Calculated properties

crystal & symmetry & method & result \\
\hline
NaPO3 & Pnma & r²SCAN+SOC & valence-band spin splitting 0.00 meV; coefficient α of the SOC-induced valence-band spin splitting 0.00 eV Å; spin splitting of the conduction band 0.00 meV; linear spin-splitting coefficient of the conduction band 0.00 eV Å \\
monoclinic Bi2Ge2O7 & C2/m & r²SCAN+SOC & valence-band spin splitting 0.00 meV; coefficient α of the SOC-induced valence-band spin splitting 0.00 eV Å; spin splitting of the conduction band 0.00 meV; linear spin-splitting coefficient of the conduction band 0.00 eV Å \\
Ba2ZnPN & P21/m & r²SCAN+SOC & valence-band spin splitting 0.00 meV; coefficient α of the SOC-induced valence-band spin splitting 0.00 eV Å; spin splitting of the conduction band 0.00 meV; linear spin-splitting coefficient of the conduction band 0.00 eV Å \\
triclinic C10H10N6 & P-1 & r²SCAN+SOC & valence-band spin splitting 0.00 meV; coefficient α of the SOC-induced valence-band spin splitting 0.00 eV Å; spin splitting of the conduction band 0.00 meV; linear spin-splitting coefficient of the conduction band 0.00 eV Å \\
C10H8ClN3O2Zn & P-1 & r²SCAN+SOC & valence-band spin splitting 0.00 meV; coefficient α of the SOC-induced valence-band spin splitting 0.00 eV Å; spin splitting of the conduction band 0.00 meV; linear spin-splitting coefficient of the conduction band 0.00 eV Å \\
C17H14O2 & Cc & r²SCAN+SOC & valence-band spin splitting 0.00 meV; spin splitting of the conduction band 0.00 meV \\
tetragonal LaBa2KF8 & I-4m2 & r²SCAN+SOC & valence-band spin splitting 0.00 meV; spin splitting of the conduction band 10 meV \\
monoclinic PS & P21/c & r²SCAN+SOC & valence-band spin splitting 0.00 meV; coefficient α of the SOC-induced valence-band spin splitting 0.00 eV Å; spin splitting of the conduction band 0.00 meV; linear spin-splitting coefficient of the conduction band 0.00 eV Å \\
triclinic C20H30N4O10 & P-1 & r²SCAN+SOC & valence-band spin splitting 0.00 meV; coefficient α of the SOC-induced valence-band spin splitting 0.00 eV Å; spin splitting of the conduction band 0.00 meV; linear spin-splitting coefficient of the conduction band 0.00 eV Å \\
α-SnS & Pnma & r²SCAN+SOC & valence-band spin splitting 0.00 meV; coefficient α of the SOC-induced valence-band spin splitting 0.00 eV Å; spin splitting of the conduction band 0.00 meV; linear spin-splitting coefficient of the conduction band 0.00 eV Å \\
PbGaSbO6 & P-31c & r²SCAN+SOC & valence-band spin splitting 0.00 meV; coefficient α of the SOC-induced valence-band spin splitting 0.00 eV Å; spin splitting of the conduction band 0.00 meV; linear spin-splitting coefficient of the conduction band 0.00 eV Å \\
monoclinic AuCsCl4 & C2/c & r²SCAN+SOC & valence-band spin splitting 0.00 meV; coefficient α of the SOC-induced valence-band spin splitting 0.00 eV Å; spin splitting of the conduction band 0.00 meV; linear spin-splitting coefficient of the conduction band 0.00 eV Å \\
TlGaSe2 & I4/mcm & r²SCAN+SOC & valence-band spin splitting 0.00 meV; coefficient α of the SOC-induced valence-band spin splitting 0.00 eV Å; spin splitting of the conduction band 0.00 meV; linear spin-splitting coefficient of the conduction band 0.00 eV Å \\
monoclinic C3H7N2O4PS & P21/c & r²SCAN+SOC & valence-band spin splitting 0.00 meV; coefficient α of the SOC-induced valence-band spin splitting 0.00 eV Å; spin splitting of the conduction band 0.00 meV; linear spin-splitting coefficient of the conduction band 0.00 eV Å \\
hexagonal KCs2Sb & P63/mmc & r²SCAN+SOC & valence-band spin splitting 0.00 meV; coefficient α of the SOC-induced valence-band spin splitting 0.00 eV Å; spin splitting of the conduction band 0.00 meV; linear spin-splitting coefficient of the conduction band 0.00 eV Å \\
Rb3Ac2BiSe6 & C2/m & r²SCAN+SOC & valence-band spin splitting 0.00 meV; coefficient α of the SOC-induced valence-band spin splitting 0.00 eV Å; spin splitting of the conduction band 0.00 meV; linear spin-splitting coefficient of the conduction band 0.00 eV Å \\
triclinic GeClF & P1 & r²SCAN+SOC & valence-band spin splitting 12 meV; spin splitting of the conduction band 72 meV \\
triclinic C6H14Cl3N2NaO8 & P-1 & r²SCAN+SOC & valence-band spin splitting 0.00 meV; coefficient α of the SOC-induced valence-band spin splitting 0.00 eV Å; spin splitting of the conduction band 0.00 meV; linear spin-splitting coefficient of the conduction band 0.00 eV Å \\
monoclinic C2H9BKN & P21/c & r²SCAN+SOC & valence-band spin splitting 0.00 meV; coefficient α of the SOC-induced valence-band spin splitting 0.00 eV Å; spin splitting of the conduction band 0.00 meV; linear spin-splitting coefficient of the conduction band 0.00 eV Å \\
orthorhombic Li5NIBr & Imm2 & r²SCAN+SOC & valence-band spin splitting 3 meV; spin splitting of the conduction band 0.00 meV \\
monoclinic AlSb2Te2BrCl4 & C2/c & r²SCAN+SOC & valence-band spin splitting 0.00 meV; coefficient α of the SOC-induced valence-band spin splitting 0.00 eV Å; spin splitting of the conduction band 0.00 meV; linear spin-splitting coefficient of the conduction band 0.00 eV Å \\
Ba3AsP & Cmmm & r²SCAN+SOC & valence-band spin splitting 0.00 meV; coefficient α of the SOC-induced valence-band spin splitting 0.00 eV Å; spin splitting of the conduction band 0.00 meV; linear spin-splitting coefficient of the conduction band 0.00 eV Å \\
monoclinic CrCeBaN4 & P21/m & r²SCAN+SOC & valence-band spin splitting 0.00 meV; coefficient α of the SOC-induced valence-band spin splitting 0.00 eV Å; spin splitting of the conduction band 0.00 meV; linear spin-splitting coefficient of the conduction band 0.00 eV Å \\
BaTa2Se6 & P-31m & r²SCAN+SOC & valence-band spin splitting 0.00 meV; coefficient α of the SOC-induced valence-band spin splitting 0.00 eV Å; spin splitting of the conduction band 0.00 meV; linear spin-splitting coefficient of the conduction band 0.00 eV Å \\
orthorhombic CrSr3N4 & Pbca & r²SCAN+SOC & valence-band spin splitting 0.00 meV; coefficient α of the SOC-induced valence-band spin splitting 0.00 eV Å; spin splitting of the conduction band 0.00 meV; linear spin-splitting coefficient of the conduction band 0.00 eV Å \\
monoclinic TaBiO4 & C2/c & r²SCAN+SOC & valence-band spin splitting 0.00 meV; coefficient α of the SOC-induced valence-band spin splitting 0.00 eV Å; spin splitting of the conduction band 0.00 meV; linear spin-splitting coefficient of the conduction band 0.00 eV Å \\
tetragonal PdCs3H7 & P4/mbm & r²SCAN+SOC & valence-band spin splitting 0.00 meV; coefficient α of the SOC-induced valence-band spin splitting 0.00 eV Å; spin splitting of the conduction band 0.00 meV; linear spin-splitting coefficient of the conduction band 0.00 eV Å \\
orthorhombic CdTl2CsF5 & Immm & r²SCAN+SOC & valence-band spin splitting 0.00 meV; coefficient α of the SOC-induced valence-band spin splitting 0.00 eV Å; spin splitting of the conduction band 0.00 meV; linear spin-splitting coefficient of the conduction band 0.00 eV Å \\
TlLuBeS3 & Cmcm & r²SCAN+SOC & valence-band spin splitting 0.00 meV; coefficient α of the SOC-induced valence-band spin splitting 0.00 eV Å; spin splitting of the conduction band 0.00 meV; linear spin-splitting coefficient of the conduction band 0.00 eV Å \\
K10O3Br4 & I4/mmm & r²SCAN+SOC & valence-band spin splitting 0.00 meV; coefficient α of the SOC-induced valence-band spin splitting 0.00 eV Å; spin splitting of the conduction band 0.00 meV; linear spin-splitting coefficient of the conduction band 0.00 eV Å \\
monoclinic C14H8Br2F2O2 & P21/c & r²SCAN+SOC & valence-band spin splitting 0.00 meV; coefficient α of the SOC-induced valence-band spin splitting 0.00 eV Å; spin splitting of the conduction band 0.00 meV; linear spin-splitting coefficient of the conduction band 0.00 eV Å \\
monoclinic C11H17NO6 & P21 & r²SCAN+SOC & valence-band spin splitting 0.00 meV; spin splitting of the conduction band 0.00 meV \\